Computed values

formula & space group & case & theory & remark & result \\
\hline
Cl interstitial defect near the interface between SiO2 and the underlying Si3N4 & - & amorphous SiO2 layer, 2.5 Å away from interface 2, bonded to 1 nitrogen when the charge is +1 and to 1 silicon when it is -1 & TASK & one site in one model; its depth differs with its charge; the same calculation in HSE06 missed its lab check & effective correlation energy U_eff at charge state 0 0.91 eV \\
cubic GaP & - & vacancy–S defect pair (Va_Ga–S_P), lowest-energy structure taken separately for each charge & HSE06 & it may have changed its form; not checked against measurements & formation energy relative to the unstrained crystal at -2% biaxial strain in the (001) plane, most stable orientation, defect charge -1, Fermi energy at the valence band edge -328 meV \\
isolated Pd adatom at the B-type step (triangular microfacet) on Ir(111) & - & - & transition-state theory on RPBE with r²SCAN+rVV10's prefactor & the same calculation in r2SCAN+rVV10 missed its lab check on barriers & k_edge per path for hopping along the step foot (T = 25 °C) 840 s⁻¹; k_edge per path for hopping along the step foot (T = 100 °C) 63000 s⁻¹; k_edge per path for hopping along the step foot (T = 250 °C) 8.5e+06 s⁻¹; k_edge per path for hopping along the step foot (T = 400 °C) 1.3e+08 s⁻¹ \\
R3m InGaZnO4 with W substituted for 4% of the In atoms (4.9×10²⁰ cm⁻³) & - & Ga and Zn separated into different layers, periodic neutral dopants, undoped r2SCAN lattice parameters, site sym. 3m, w/o SOC & LAK on r²SCAN geometries & not checked against measurements; dopant states pin the Fermi level, so the carrier count is an estimate & magnetic moment per dopant atom 2.38 μ_B; W magnetic moment 1.85 μ_B; mag. moment on the atoms bonded to W 0.01 μ_B \\
amorphous SiO2 between TiN(001) electrodes with 1.7 more O per nm² & - & Al on N's site (2.0 Å into the amorphous SiO2 from the electrode's outer plane; nearest its centre are Al at 0.0 Å, O at 1.8 Å and O at 1.8 Å) in a stack & PBEsol on r²SCAN geometries & atoms' shifts narrowly missed their lab check; one small model of the interface; atoms move off their sites & initial-state Si 2p BE with the defect minus that without it, for one atom 3.2 Å from the defect center 0.39 eV; initial-state Ti 2p BE with the defect minus that without it, for one atom 3.3 Å from the defect center -0.21 eV; initial-state O 1s BE with the defect minus that without it, for one atom 3.3 Å from the defect center 0.43 eV; initial-state N 1s BE with the defect minus that without it, for one atom 3.3 Å from the defect center 0.06 eV; initial-state N 1s BE with the defect minus that without it, for one atom 3.4 Å from the defect center 0.15 eV; initial-state N 1s BE with the defect minus that without it, for one atom 3.5 Å from the defect center 0.29 eV \\
gaseous CrO(NEtMe)2 & - & name: bis(ethylmethylamido)oxochromium & ωB97M-V//ωB97X-D3(BJ) & not checked against measurements; spin-contaminated & first adiabatic ionization energy 7.08 eV \\
amorphous ternary oxide containing indium and zinc in a mole ratio of 1 to 5 & - & O atom (bonded to 1 In and 4 Zn; 3.63 Å from the defect) at an O vacancy holding one H (charge +1; as H on metal; the missing O was bonded to 2 In and 2 Zn; nearest metals Zn at 1.9 Å, In at 2.2 Å, In at 2.4 Å, Zn at 2.7 Å and Zn at 3.6 Å) & r2SCAN & such values missed their lab check; a learned potential made the glass; the sign means little, as η is near 1 & C_Q (e²qQ/h) of ¹⁷O 2.79 MHz; electric field gradient asymmetry parameter 0.97 \\
Ar at the (10-11)[1-210] symmetric tilt grain boundary of hcp Ru & - & one solute per 0.66 nm² of boundary area & PBEsol & only its sign in r2SCAN was checked against measurements & Rice-Wang ΔW_sep per solute, no solute migration to a better surface site after cleavage (< 0 embrittling) -6.32 eV \\
MoH2Cp2 adsorbed on Mo(111) & - & - & optB88-vdW//rev-vdW-DF2 & the same calculation in rev-vdW-DF2 missed its lab check; an adsorbate's ring lies on the surface, and has nearly left its metal; some starts fell apart, so it may be short-lived & adsorption energy, with more negative values meaning stronger binding -5.02 eV; formation energy relative to Mo(s), CH4(g) and H2(g) 6.76 eV \\
S-substituted monoclinic HfO2(-111) (6.9 S/nm² on O sites, starting from the bare surface) & - & recoil ejection of HfS from the surface, kick along the outward normal to the group HfS as a whole with ligands that it shared with its neighbours, which has 4 Hf-S and 1 S-Hf bonds to the surface and whose Hf lies 1.21 Å below the highest atom, 1.31 nm² cell at 0 K, one trajectory after a recoil of 16.34 eV, the departing fragment being the kicked atoms with any ligands that hung on them, less any that have broken away & r²SCAN molecular dynamics & - & kinetic energy of the departing fragment along the surface normal at t = 14.63 fs 14.74 eV; kinetic energy of the departing fragment along the surface normal at t = 29.33 fs 12.76 eV; kinetic energy of the departing fragment along the surface normal at t = 44.66 fs 11.21 eV; kinetic energy of the departing fragment along the surface normal at t = 58.15 fs 9.99 eV; kinetic energy of the departing fragment along the surface normal at t = 75.43 fs 8.38 eV; kinetic energy of the departing fragment along the surface normal at t = 96.43 fs 6.10 eV \\
wurtzite BeO & - & interstitial Ag (Ag_i) & r2SCAN & this charge state isn't settled; may be far off, from a poor partition & Bader charge on Ag for defect charge state q = -3 -0.75 e; Bader charge on Ag for defect charge state q = -4 -1.02 e \\
amorphous ternary oxide containing gallium and zinc in a mole ratio of 1 to 5 & - & random O atom, pristine & r²SCAN with a full core hole & such values missed their lab check; a learned potential made the glass & mean O K-edge absorption onset over 56 sites (cross-section threshold 0.25 Mb, 1 eV broadening, calibrated to the measured ZnO peak) 532.28 eV; minimum O K-edge absorption onset over 56 sites (cross-section threshold 0.25 Mb, 1 eV broadening, calibrated to the measured ZnO peak) 531.44 eV; 56-site maximum of the O K-shell photoabsorption threshold E_th (0.25 Mb crossing, 1 eV smearing, calibrated to the experimental ZnO peak position) 532.94 eV; 1σ scatter of the O K-edge XAS onset over 56 sites 0.30 eV; O K-edge absorption onset averaged over the 3 sites bonded to 2 Ga and 1 Zn (0.25 Mb threshold, 1 eV broadening, calibrated to the measured ZnO peak) 532.50 eV; O K-edge absorption onset averaged over the 6 sites bonded to 1 Ga and 2 Zn (0.25 Mb threshold, 1 eV broadening, calibrated to the measured ZnO peak) 532.19 eV \\
third transition state in the aqueous cleavage of the Si-N bond of Si(NH2)F2-N(SiH3)2 (a cluster model of silicon nitride) by HF with H3PO4 & - & 3 further explicit waters, etchant at 1 mol/L, its parts already together, associative path; at this point: 2 H transfers & B3LYP-D4/C-PCM & - & Si–N(leaving group) distance 1.866 angstrom; magnitude of the imaginary wavenumber 567 cm^-1 \\
individual Bi atom on the (110) surface of W & - & - & PBEsol & the same calculation in r2SCAN+rVV10 missed its lab check on barriers & ΔE_hop, easy direction 0.555 eV \\
monoclinic HfO2(010) sandwiched between W(110) electrodes & - & W atom (bonded to 1 O at 2.31 Å and 10 W at 2.58 to 3.25 Å; bonded to the added O; 2.2 Å into the electrode from the electrode's outer plane) at interstitial O (2.5 Å into the electrode from the electrode's outer plane) in a stack & LAK ΔSCF on r²SCAN geometries & atoms' shifts narrowly missed their lab check; one small model of the interface & W 4f binding energy shift with respect to the same atom without the defect 0.30 eV \\
diamond cubic Si & Fd-3m & Ge–Au defect pair (Ge_Si–Au_Si), charge +1, spin 1, about Cs symmetry, nucleus: Si with 4 Si at 2.34 to 2.36 Å, 3.88 Å from the atom with the most spin, mean of 2 alike & HSE06 & the ground state is unsure & atomic spin population (Voronoi partitioning) 0.039 electrons; site-projected net spin of s character (PAW sphere) 0.001 electrons; p-orbital spin population in the atom's PAW sphere 0.012 electrons; integrated d spin density inside the atomic PAW sphere 0.004 electrons \\
TiN(001)–amorphous Al2O3–TiN(001) junction & - & N atom (bonded to 6 Ti at 2.10 to 2.12 Å; 3.0 Å from the defect's centre; 2.1 Å into the electrode from the electrode's other outer plane) at O on N's site (4.2 Å into the electrode from the electrode's outer plane) in a stack & PBEsol ΔSCF on r²SCAN geometries & atoms' shifts narrowly missed their lab check; one small model of the interface; the stack has a lower, rebuilt form & N 1s binding energy shift with respect to the same atom without the defect 0.09 eV; initial-state term of ΔE_B(N 1s) relative to the same atom in the defect-free model 0.07 eV; final-state term of ΔE_B(N 1s) relative to the same atom in the defect-free model 0.02 eV \\
zircon-type HfSiO4 & - & H–N defect pair (H_i–N_O), charge state +2 & r2SCAN & such values missed their lab check, which had only other elements; the frozen core may make Hf's shifts 10 to 20% too large & initial-state Hf 4f core-level binding energy shift relative to the pristine crystal for an atom 2.4 Å from the defect center 0.65 eV; initial-state Hf 4f core-level binding energy shift relative to the pristine crystal for an atom 3.1 Å from the defect center 0.82 eV \\
hydroxylated α-Al2O3(0001), with 15.3 bridging OH per nm² & - & reaction O-H* + MnCp2 → O-Mn(C5H5)* + CpH (first ligand exchange), 1.37 nm² cell & r²SCAN+rVV10 & this method missed its lab check on barriers; a higher saddle may lie on the way; a spin crossing wasn't calculated; the path ends above the lowest product, and the step's own rise may be far lower; the saddle covers only a later part of the step & overall energy barrier including desorption (largest rise from any state to a later one) 1.48 eV \\
non-crystalline In–Ga–Zn oxide with [In]:[Ga]:[Zn] = 1:3:2 & - & O atom (neighbours Ga at 1.83 Å (which has 4 O), Ga at 1.89 Å (4 O), Zn at 2.18 Å (5 O), In at 2.50 Å (6 O); 3.86 Å from the defect) at an O vacancy (charge +2; the missing O was bonded to 3 Ga; nearest metals Ga at 1.9 Å, Ga at 2.1 Å, Ga at 2.4 Å, Ga at 3.3 Å and Ga at 3.3 Å) & r2SCAN & such values missed their lab check; a learned potential made the glass; includes a lasting rearrangement of the glass & C_Q (e²qQ/h) of ¹⁷O 2.98 MHz; electric field gradient asymmetry parameter 0.39 \\
amorphous hydrogenated silicon carbide (a-SiC:H) containing 42 at.% hydrogen (Si40C44H60 model) & - & reaction Si-Si + HBr → Si-Br + H-Si of one molecule with one Si-Si bond, averaged over 3 representative bonds & r²SCAN on r²SCAN+rVV10 geometries & the same calculation in r2SCAN+rVV10 missed its lab check on reaction energies; the glass is a bond-switching model; many such bonds gave no path & reaction energy relative to the gas-phase molecule and the pristine glass (negative = exothermic) 0.85 eV \\
non-crystalline In–Ga–Zn oxide with [In]:[Ga]:[Zn] = 1:2:1 & - & O atom (bonded to 3 Ga and 1 Zn at 1.85 to 2.14 Å), quenched, defect-free, sample ID 7 & LAK on r²SCAN geometries & such values missed their lab check; a learned potential made the glass & C_Q (e²qQ/h) of ¹⁷O -2.21 MHz \\
bare InP(110) & - & C atom (in C6H18N3Sn; bonded to 3 H and N; C-N 1.45 Å; one of 4 alike) of reacted Sn(NMe2)4 (split into C6H18N3Sn (on In) and C2H6N (on P)), coverage 0.68 per nm² & r²SCAN on r²SCAN+rVV10 geometries & other products may be lower & ground-state Bader charge of C 0.40 e; Bader charge on core-ionised C, counting the hole's positive charge -0.75 e; ΔN_Bader of the adsorbate (core-hole state minus ground state, overestimates charge transfer) 0.20; CLS_max − CLS_min for C 1s over like atoms (initial state) 0.25 eV \\
Mo3Si & Pm-3n & Y diffusion via vacancies, substitutional on the Mo site, paired with V_Mo & r2SCAN & not checked against measurements & impurity–vacancy binding energy (positive if attractive) 1.79 eV \\